{"formula": "Al4GeO8", "sg": "C2/m", "case": "uniaxial ε_[100] = +2%, ε_⊥ = 0", "xc": "r2SCAN meta-GGA", "remark": "without LO-TO splitting", "maximum zone-center phonon frequency (no LO-TO splitting) [cm-1]": 898}
{"formula": "BiTi2Sc2Sb", "sg": "I4mm", "xc": "r2SCAN meta-GGA", "remark": "without LO-TO splitting", "maximum zone-center phonon frequency (no LO-TO splitting) [cm-1]": 258}
{"formula": "OsNbLiSi", "sg": "F-43m", "xc": "DFT (PBEsol)", "remark": "without LO-TO splitting", "maximum zone-center phonon frequency (no LO-TO splitting) [cm-1]": 461}
{"formula": "AuSr2Sb", "sg": "P4/mmm", "xc": "DFT (PBEsol)", "remark": "without LO-TO splitting", "maximum zone-center phonon frequency (no LO-TO splitting) [cm-1]": 149}
{"formula": "iron disilicide", "sg": "Fm-3m", "case": "biaxial ε_∥ = +0.5%, (111) plane", "xc": "HSE06 hybrid DFT", "remark": "without LO-TO splitting", "maximum zone-center phonon frequency (no LO-TO splitting) [cm-1]": 329}
{"formula": "Ag5Pt", "sg": "Cmmm", "xc": "HSE06 hybrid DFT", "remark": "without LO-TO splitting", "maximum zone-center phonon frequency (no LO-TO splitting) [cm-1]": 166}
{"formula": "Ag4PdSr", "sg": "P-6m2", "xc": "HSE06 hybrid DFT", "remark": "without LO-TO splitting", "maximum zone-center phonon frequency (no LO-TO splitting) [cm-1]": 194}
{"formula": "Mg2NiN2", "sg": "C2/m", "case": "+1.5% biaxial strain in the (001) plane", "xc": "DFT (PBEsol)", "remark": "without LO-TO splitting", "maximum zone-center phonon frequency (no LO-TO splitting) [cm-1]": 716}